DFT results

tetragonal Sr2HfRuO6 (space group I4/m, #87), +2.4% [110] uniaxial strain, lateral dimensions fixed by GGA-PBE => net magnetic moment μ 0.20 μB per atom
trigonal Al<sub>2</sub>PAs (space group P3m1), -2% biaxial strain parallel to (0001) by r2SCAN meta-GGA => strain-induced change in total energy 10.47 meV atom⁻¹, average in-plane stress (σ<sub>xx</sub> + σ<sub>yy</sub>)/2 (tensile > 0) -3.977 GPa
NiAs-type MoN (space group P63/mmc), at 5 GPa by GGA-PBE => lowest zone-centre optic mode frequency (negative when imaginary) 154.0 cm^-1
trigonal VMoN<sub>2</sub> (vanadium molybdenum nitride) (space group P3m1) by DFT-LDA => atomic volume 9.0 Å³ per atom